PBEsol run on Co5NiTi4 [#123], (110) biaxial strain, ε = +1% finished: length of lattice vector a = 2.985 Å, c lattice constant = 13.76 Å, ρ = 7.380 g/cm³, average nearest-neighbor distance = 2.477 Å, shortest Co–neighbor distance in the first coordination shell = 2.437 Å, longest Co–X distance (X = first-shell neighbor) = 2.985 Å
r2SCAN+rVV10 run on CdGe2O5Sn [#156] (remark: doubtful: it includes the strain energy of another functional's geometry) finished: E_f = -1.08 eV/atom
HSE06 run on Cu2HIO [#62], under 16 GPa pressure (remark: doubtful: the step to a band edge, which was taken from another method's bands, may not hold here) finished: calculated smallest valence-to-conduction band gap at the same k-point = 1.719 eV
PET-OMat-S (machine-learned potential) run on B2 CoFe [Pm-3m] finished: ΔE relative to Imma = -20.58 meV per atom
PBEsol run on LaPrSi4Zn6 [#191], (0001) biaxial strain, ε = +1.2% finished: length of lattice vector a = 5.525 Å, c lattice constant = 7.944 Å, ρ = 6.202 g/cm³, average nearest-neighbor distance = 2.651 Å, shortest Zn–neighbor distance in the first coordination shell = 2.541 Å, longest Zn–X distance (X = first-shell neighbor) = 2.763 Å
PBEsol run on CdCl5Cs3 [#140] (remark: without LO-TO splitting) finished: maximum zone-center phonon frequency (no LO-TO splitting) = 273 1/cm
LDA run on AlGaNP [#156], (0001) biaxial strain, ε = -2% finished: strain perpendicular to the (0001) plane = 1.387 %
PBEsol run on C2SiTa [#156], -1.5% (0001) biaxial strain, out-of-plane dimension fixed finished: DOS within ~0.2 eV of EF = 0.235 states/eV per atom, total energy per atom referenced to zero strain = 9.651 meV per atom, average in-plane stress (tensile positive) = -7.893 GPa
PBEsol run on AlB2-type B2Nb [#191] finished: atomic volume = 9.1 Å^3/atom
rigid-ion Morse (force field) run on O6SnSr2Ti [#87], uniaxial strain ε = -1.6% along [100] (remark: doubtful: this method may have relaxed the cell to another structure than the given one) finished: total energy per atom referenced to zero strain = 2.444 meV per atom, σ (uniaxial, tension positive) = -3.820 GPa
r2SCAN run on ordered W0.5Mo0.5Te2, nanosheet finished: ionization energy = 4.93 eV
MACE-MPA-0 (machine-learned potential) run on Ga2AlP3 [Cm] finished: atomic volume = 21.0 Å^3/atom
PBE run on AuIn8Sb [#21] finished: E_f = -0.05 eV/atom
vdW-DF-cx run on AsBaFZn [#129] finished: atomic volume = 21.0 Å^3/atom
PBEsol run on CGe9 [#8], (010) biaxial strain, ε = +1.5% finished: DOS within ~0.2 eV of EF = 0.066 states/eV per atom, total energy per atom referenced to zero strain = 4.921 meV per atom, average in-plane stress (tensile positive) = 2.609 GPa
PET-MAD-S 1.6+D3(BJ) (machine-learned potential) run on AsCl6K2Na [#225], under 4 GPa pressure finished: atomic volume = 23.8 Å^3/atom
PBE run on ordered BiBr1.5I1.5, nanosheet, uniaxial ΔL/L0 = +1.2% along the in-plane direction orthogonal to a shortest lattice vector finished: total energy per atom referenced to zero strain = 0.237 meV per atom, uniaxial stress (tension positive) = 0.107 N/m
PBEsol run on YLaCl6 [P-6], +2% biaxial strain in the (0001) plane finished: total energy per atom referenced to zero strain = 1.516 meV per atom, average in-plane stress (tensile positive) = 0.756 GPa
PBEsol run on ordered Ga0.5Al0.5N [#160], (11-20) biaxial strain, ε = +3% finished: total energy per atom referenced to zero strain = 25.29 meV per atom, average in-plane stress (tensile positive) = 11.93 GPa
GLLB-SC run on S5SeZn6 [#156], (0001) biaxial strain, ε = -2% finished: electron effective mass m* = 0.20 mₑ
PET-OMat-S+D3(BJ) (machine-learned potential) run on Li2O6SeZr [#146] (remark: without LO-TO splitting) finished: maximum zone-center phonon frequency (no LO-TO splitting) = 780 1/cm
LDA run on Ir2NbO8Ru [#35], uniaxial strain ε = +1.6% along [001] finished: DOS within ~0.4 eV of EF = 0.460 states/eV per atom, largest local spin magnetic moment μ_spin = 0.000 μ_B
MACE-MPA-0 (machine-learned potential) run on Al4CuIr [#123] finished: C44 = 50.65 GPa
SevenNet-l3i5 (machine-learned potential) run on ordered SnZr0.5Ti0.5O3 [#99] finished: atomic volume = 14.4 Å^3/atom